PbHgO₂ in R3̄m, #166 by r2SCAN -> ΔH_f -0.75 eV/atom
CsCl-type YbIr by r2SCAN -> ΔH_f -0.63 eV/atom
IrP₂ in P2₁/c, #14 by r2SCAN -> ΔH_f -0.83 eV/atom
NaLi₄La₃ in P4/mmm, #123 by r2SCAN -> ΔH_f 0.03 eV/atom